Calculated properties

According to DD-PBE0 on HSE06 geometries, H$_{\mathrm{i}}$–H$_{\mathrm{i}}$ in c-boron nitride (charge +1, spin 1/2, about C3v symmetry, nucleus: B with 2 H at 1.31 to 1.42 Å and 3 N at 1.50 to 1.51 Å, 1.31 Å from the atom with the most spin) (remark: this charge is never the stable one) has an isotropic ¹¹B hyperfine coupling constant of 39.8 MHz, a ¹¹B anisotropic hyperfine constant b (A∥ = a + 2b) of 26.1 MHz, a nuclear quadrupole coupling constant of ¹¹B of 1.86 MHz and a site spin magnetisation (Voronoi-cell integration) of 0.142 electrons.